Simulation summary

Formula & System & Theory & Remark & Thermodynamic charge-state transition energy (+2/+1) measured from the valence band top of amorphous ZrO$_{2}$ [eV] & Trap depth below the conduction band of amorphous ZrO$_{2}$, +2/+1 transition [eV] & Thermodynamic charge-state transition energy (+2/+1) measured from the valence band top of amorphous Al$_{2}$O$_{3}$ [eV] & Trap depth below the conduction band of amorphous Al$_{2}$O$_{3}$, +2/+1 transition [eV] \\
\hline
an O vacancy near the interface of amorphous ZrO2 on amorphous Al2O3 & 1.7 Å into the amorphous ZrO2 from interface 2, at a site bonded to 1 Al + 2 Zr & HSE06 hybrid DFT & one site in one model; the glass itself may hold the carrier; a nearby site is lower; a lower state of another sort isn't counted; includes a wider rearrangement of the stack; the carrier is trapped on other atoms nearby; not converged with the cell's size; a lower structure may be missing; this method missed its lab check & 4.10 & 0.97 & 3.71 & 1.73 \\